Calculated properties

At the HSE06 level, Zn3HgTeSe3 (space group Pm, monoclinic) shows a lowest optical phonon frequency at Γ (imaginary shown as negative) of 32.37 cm^-1.

At the r2SCAN level, WAlLaO6 (space group P312, trigonal) shows a lowest optical phonon frequency at Γ (imaginary shown as negative) of 102.0 cm^-1, an average ε_∞ of 4.142 and a directionally averaged long-wavelength refractive index of 2.035.